Calculated properties

r2SCAN+rVV10 run on clean (0001) surface of ruthenium, reaction HfCp(NMe2)3 → C11H22HfN3* + H* (by C-H scission; HfCp(NMe2)3 = (cyclopentadienyl)tris(dimethylamido)hafnium) at a full inhibitor layer of iodoethane (bound by EtI → C2H4* + I* + ½ H2; 2.5 per nm²), less one molecule per cell,, supercell area of 1.57 nm² finished: transition-state C–H distance (reacting atoms) = 1.45 Å, transition-state H–Ru distance (reacting atoms) = 1.68 Å, transition-state C–Ru distance (reacting atoms) = 2.48 Å